We ran DFT-LDA on a Sn-on-Al substitution (site 3 of 3) in Al6TaTi in Cmmm, #65 (under +1.5% of biaxial strain in the (001) plane ({110} on the underlying tetragonal axes), 1 in 24) and found that its a is 5.435 Å, its b-axis length is 8.615 Å, its c is 5.379 Å, its avg. dopant–NN distance (12 neighbors) is 2.864 Å and its per-atom volume change ΔV/V0 is 0.644 %. When a Sb-on-Te substitution in GaIn3TeSe3 in P3m1, #156 (1 in 4) is calculated with PBE+D3(BJ), the a is 4.060 Å, the c is 16.51 Å, the avg. dopant–NN distance (3 neighbors) is 2.605 Å and the per-atom volume change ΔV/V0 is -0.494 %. We ran DFT (PBEsol) on an O-on-N substitution (site 6 of 6) in AlGa5N6 in P3m1, #156 (16.7% O) and found that its a is 3.183 Å, its c is 15.77 Å, its avg. dopant–NN distance (4 neighbors) is 2.031 Å and its per-atom volume change ΔV/V0 is 2.809 %. We ran rVV10 on Sb substituting for S (next to 3 Nb) in NbMoS4 in P-6m2 (6.25% Sb) and found that its a is 3.268 Å, its c is 12.82 Å, its avg. dopant–NN distance (3 neighbors) is 2.981 Å and its per-atom volume change ΔV/V0 is 2.436 %. When a Sb-on-Se substitution (next to 3 Mo) in MoTaS2Se2 in P3m1, #156 (1 in 8) is calculated with PBE+D3(BJ), the a is 3.302 Å, the c is 12.28 Å, the avg. dopant–NN distance (3 neighbors) is 2.762 Å and the per-atom volume change ΔV/V0 is 0.195 %. When Al5Ta3 in Pmmm, #47 is calculated with DFT (r2SCAN), the a is 3.856 Å, the b-axis length is 4.050 Å and the c is 8.247 Å. We ran DFT (r2SCAN) on TiHfC in Cmmm, #65 and found that its a is 7.065 Å, its b-axis length is 7.667 Å and its c is 3.252 Å. When a Br-on-Se substitution in Zn2Mg2S3Se in P3m1, #156 (under +1.6% of biaxial strain in the (0001) plane (on the ordered crystal's own axes), 1 in 4) is calculated with DFT (PBEsol), the a is 4.007 Å, the c is 12.84 Å, the avg. dopant–NN distance (4 neighbors) is 2.669 Å and the per-atom volume change ΔV/V0 is 1.068 %. We ran DFT (PBEsol) on AlCuNi in P3m1, #156 and found that its a is 2.651 Å and its c is 5.969 Å. We ran DFT (PBEsol) on G-phase Al16Co7Zr6 and found that its a is 11.94 Å. We ran DFT (PBEsol) on Bi substituting for Pb in ScPb2TaO6 in Pmm2 (1 in 8) and found that its a is 4.051 Å, its b-axis length is 8.162 Å, its c is 4.083 Å, its avg. dopant–NN distance (6 neighbors) is 2.497 Å and its per-atom volume change ΔV/V0 is -0.297 %. We ran DFT (PBE) on AlGaPSb in I2_12_12_1, #24 and found that its a is 5.856 Å, its b-axis length is 5.856 Å and its c is 11.74 Å.